DFT results

* Sr<sub>5</sub>Ge<sub>2</sub>Si in I4/mcm, tetragonal: r2SCAN meta-GGA resistivity times mean free path along worst axis 541 ×10⁻¹⁶ Ω m²
* Rh<sub>2</sub>HfAl in I4/mmm, tetragonal: r2SCAN meta-GGA resistivity times mean free path along worst axis 67.8 ×10⁻¹⁶ Ω m²
* LaY2Sn in Cmcm: r2SCAN meta-GGA resistivity times mean free path along worst axis 55.5 ×10⁻¹⁶ Ω m², spin polarisation of current 50 %
* Sc<sub>2</sub>MgGa<sub>3</sub> in Fmmm, orthorhombic: r2SCAN meta-GGA resistivity times mean free path along worst axis 25.7 ×10⁻¹⁶ Ω m²
* Mo<sub>2</sub>C in P-3m1, trigonal: r2SCAN meta-GGA resistivity times mean free path along worst axis 8.90 ×10⁻¹⁶ Ω m²
* SrNiUS<sub>4</sub> in P2<sub>1</sub>/m, monoclinic: r2SCAN meta-GGA resistivity times mean free path along worst axis 240 ×10⁻¹⁶ Ω m², spin polarisation of current -62 %
* GeNbTe<sub>4</sub> in Cmc2<sub>1</sub>, orthorhombic: r2SCAN+rVV10 resistivity times mean free path along worst axis 56.0 ×10⁻¹⁶ Ω m²
* Ti<sub>4</sub>SnC<sub>2</sub>Sb in P-6m2, hexagonal: r2SCAN meta-GGA resistivity times mean free path along worst axis 34.3 ×10⁻¹⁶ Ω m²